[DFT-HSE06] cubic GaP, V_P-H_i associate, ground-state configuration in each charge state (remark: not checked against measurements): transition level above valence band (+2/0) = 0.87 eV, pressure coefficient of the transition level's height above the valence band (+2/0) = -72 meV/GPa, pressure coefficient of the transition level's depth below the conduction band (+2/0) = 52 meV/GPa